Calculated properties

Task: estimate the r²SCAN+rVV10 result for the reaction AcOH → OAc* + H* (by O-H scission; AcOH = acetic acid) on Cu2O(100) surface bearing 5.6 bridging OH groups per nm², representing the native oxide of copper (in-plane cell area 1.43 nm²).
Answer: product-state length of the newly formed H–O bond 1.10 Å and product-state length of the newly formed O–Cu bond 1.88 Å

Q: What does r²SCAN+rVV10 give for the reaction CF3C2H4SH → C3H4F3S* + H* (by S-H scission) on amorphous Al2O3 with 7.2 OH/nm² (in-plane cell area 1.11 nm²) (remark: one patch of a glass that a learned potential made; the slab has a lower form)?
A: The product-state length of the newly formed H–O bond is 0.97 Å and the product-state length of the newly formed S–Al bond is 2.22 Å.

Q: What does r²SCAN+rVV10 give for the reaction BuSH → SBu* + H* (by S-H scission, opening one of the surface's Si-O bonds; BuSH = butanethiol) on methylated a-SiO2 slab modeling SiOCH, bearing 2.8 Si-CH3 groups and 1.4 OH groups per nm² (in-plane cell area 1.45 nm²) (remark: one patch of a glass that a learned potential made; the slab may have a lower form)?
A: The product-state length of the newly formed H–O bond is 0.97 Å and the product-state length of the newly formed S–Si bond is 2.10 Å.

Q: What does r²SCAN+rVV10 give for the reaction iPrOH → OiPr* + H* (by O-H scission; iPrOH = isopropanol) on amorphous HfO2 with 6.7 OH/nm² (in-plane cell area 1.19 nm²) (remark: one patch of a glass that a learned potential made)?
A: The product-state length of the newly formed H–O bond is 0.97 Å and the product-state length of the newly formed O–Hf bond is 2.00 Å.

Q: What does r²SCAN+rVV10 give for the reaction aniline → NHPh* + H* (by N-H scission) on amorphous Ta2O5 with 4.7 OH/nm² (in-plane cell area 1.27 nm²) (remark: one patch of a glass that a learned potential made; the slab has a lower form)?
A: The product-state length of the newly formed H–O bond is 0.96 Å and the product-state length of the newly formed N–Ta bond is 2.04 Å.

Q: What does r²SCAN+rVV10 give for the reaction MoO2Cl* + H2 → MoHOCl(OH)* on amorphous TiO2 with 4.1 OH/nm², functionalized by O-H* + MoO2Cl2 → O-MoO2Cl* + HCl (in-plane cell area 1.46 nm²) (remark: one patch of a glass that a learned potential made; the precursor's own reaction is doubtful)?
A: The product-state length of the newly formed H–O bond is 0.97 Å and the product-state length of the newly formed Mo–H bond is 1.66 Å.